According to HSE06, tetragonal Pr2ZrO2 in I4/mmm (remark: doubtful: it relaxed to a cell whose proportions differ from the given one's by over 8%) has a volume of 24.6 Å³/atom.